First-principles data

gaseous CrO3, name: chromium trioxide by ωB97X-D3(BJ) => harmonic normal-mode frequency no. 1 of 6 counted from the lowest 172 cm^-1, harmonic normal-mode frequency no. 2 of 6 counted from the lowest 388 cm^-1, harmonic normal-mode frequency no. 3 of 6 counted from the lowest 390 cm^-1, harmonic normal-mode frequency no. 4 of 6 counted from the lowest 1058 cm^-1, harmonic normal-mode frequency no. 5 of 6 counted from the lowest 1133 cm^-1, harmonic normal-mode frequency no. 6 of 6 counted from the lowest 1133 cm^-1
(0001)-oriented wurtzite AlN between short-circuited hafnium-terminated HfN(111) electrodes, 8 cation layers, mismatch taken up by straining the rock-salt HfN, abrupt interfaces, no domain walls by PBEsol on r2SCAN+rVV10 geometries (remark: not checked against measurements) => electric field in the film perpendicular to the interfaces (positive in the polarisation direction) 8.8 MV/cm
InGaZnO4 in a low-density amorphous state at 4.75 g/cm³, Ga atom (bonded to 4 O at 1.83 to 1.93 Å), non-defective cell, melt-quench realization 3 by LAK on r2SCAN geometries (remark: such values missed their lab check; a learned potential made the glass; the sign means little, as η is near 1) => nuclear quadrupole coupling constant C_Q of ⁷¹Ga 23.0 MHz
AlEt3 adsorbed on Si0.5Ge0.5(100), with OH on each dimer's Si and H on its Ge, on alternate sides of the row, coverage 0.82 per nm², intact by HSE06-D3//r2SCAN+rVV10 (remark: not checked against measurements; one random arrangement of the alloy; counts from the monomer, though the vapour can be largely dimers; at best metastable, as a reacted form is lower in r2SCAN+rVV10) => Ead (negative values indicate attraction to the surface) -1.57 eV
hexagonal GaN, F_i defect, charge 0, spin 1/2, about Cs symmetry, nucleus: Ga with 4 N at 1.96 to 1.97 Å, 2.63 Å from the atom with the most spin by HSE06 (remark: this charge is never the stable one) => ⁶⁹Ga quadrupole coupling constant 4.28 MHz, EFG asymmetry parameter η 0.80, spin density integrated over the atom's Voronoi cell -0.001 electrons, s-projected spin magnetization within the atom's PAW sphere -0.002 electrons, l = 1 component of the spin population in the atom's PAW sphere -0.005 electrons, integrated d spin density inside the atomic PAW sphere 0.003 electrons
tetragonal ZrO2 in P42/nmc with Y at 6.25% and Ce at 3.12% of the cation sites and O vacancies at 1.56% of the O sites for charge neutrality, 0 GPa, Zr29Y2CeO63 quasirandom supercell, single configuration by r2SCAN+rVV10 (remark: not checked against measurements) => orientationally averaged ε∞ 5.10
amorphous SiO2 of low density, one NH3 molecule, at one cell's bottleneck, in a ring of 8 Si and 8 O atoms, centred 2.74 Å from the nearest atom of the undisturbed glass, closest contact H to O 2.21 Å, at the transition state by r2SCAN+rVV10 (remark: the glass is a bond-switching model; the top is approximate, as no saddle converged) => harmonic wavenumber ν̃ of the 7th highest guest mode in a rigid glass matrix 300 cm^-1, harmonic wavenumber ν̃ of the 8th highest guest mode in a rigid glass matrix 230 cm^-1, harmonic wavenumber ν̃ of the 9th highest guest mode in a rigid glass matrix 210 cm^-1, harmonic wavenumber ν̃ of the 10th highest guest mode in a rigid glass matrix 170 cm^-1, harmonic wavenumber ν̃ of the 11th highest guest mode in a rigid glass matrix 100 cm^-1
pristine iridium (111) substrate, C atom (bonded to H and C, and to 2 Ir of the surface; one of 2 alike) of intact adsorbed C2H2, adsorbed at a surface density of 0.98 × 10¹⁴ per cm² by RPBE ΔSCF on r2SCAN+rVV10 geometries (remark: not checked against measurements) => C 1s core-level shift relative to C bonded to H and C in gas-phase C2H2 (adsorbate-free surface's work function added) -2.20 eV
I-adsorbed Al(110) (θ = 13.3 I/nm², initially adsorbate-free surface), removal of one surface atom as Al(g), 0.90 nm² supercell by r2SCAN+rVV10 (remark: not checked against measurements; a rebuilt layer, which a real surface needn't reach; an upper bound) => E_removal (easiest site found, any ligands from the surface) 2.33 eV
gaseous TiH2F, name: fluorodihydridotitanium by B2GP-PLYP-D3(BJ)//ωB97X-D3(BJ) (remark: not checked against measurements) => IP_vert 9.17 eV, IP_ad (cation rearranges during geometry optimization) 7.47 eV, vertical electron affinity 0.81 eV, AEA 1.06 eV, anion vertical electron detachment energy (VEDE) 1.37 eV
(Sr, Ge)-codoped w-AlN with Sr on 4.17% and Ge on 4.17% of cation sites, 0 GPa, Al44Sr2Ge2N48 quasirandom supercell, single configuration by HSE06 => ε⊥(0) relative to c at fixed strain 8.15, clamped static relative permittivity along the c axis 10.17
gas-phase dissociation InHEt⁻ → InH⁻ + C2H5 by ωB97M-V//ωB97X-D3(BJ) (remark: not checked against measurements) => dissociation energy at 0 K 1.95 eV
c-Si, Cd_Si defect, charge -1, spin 1/2, about Cs symmetry, nucleus: Si with 4 Si at 2.35 to 2.36 Å, 3.72 Å from the atom with the most spin by DD-PBE0 on HSE06 geometries (remark: sensitive to the k-mesh) => spin density integrated over the atom's Voronoi cell 0.030 electrons
clean α-Al2O3(0001), Si atom (bonded to 2 C and 2 N) of intact adsorbed SiMe2(NMe2)2, adsorbed at a surface density of 0.73 × 10¹⁴ per cm² by r2SCAN on r2SCAN+rVV10 geometries (remark: at best metastable, as a reacted form is lower) => Q_Bader of Si (ground state) 2.87 e, Bader charge on core-ionised Si, counting the hole's positive charge 2.11 e, Bader electron gain ΔN of the adsorbate in response to core ionization (overestimates the transferred charge) 0.11
clean (100) surface of TiN, reaction SiMe3(NEt2) → C7H18NSi* + H* (by C-H scission, on the surface's metal atoms; SiMe3(NEt2) = (diethylamino)trimethylsilane), surface cell area 1.16 nm² by rev-vdW-DF2//r2SCAN+rVV10 (remark: not checked against measurements) => ΔE, separated reactants → adsorbed products, annealed surface 0.18 eV
CCHCHCHC surface species on a Mo3Si(110) slab with silicon termination by rev-vdW-DF2 (remark: this method missed its lab check) => formation energy relative to CH4(g) and H2(g) 6.04 eV